Calculated properties

formula  space group  functional  lowest ω_opt(Γ) (< 0 if imaginary) [1/cm]
TiVNi6  Cmmm  SevenNet-0 (machine-learned potential)  112.8